At the LDA level, hexagonal intermetallic CrAl5 (P6322) shows an average volume per atom of 14.0 Å³/atom.

At the PBEsol level, orthorhombic HfTi2IrAu2Al3 (Amm2) shows an average volume per atom of 16.7 Å³/atom.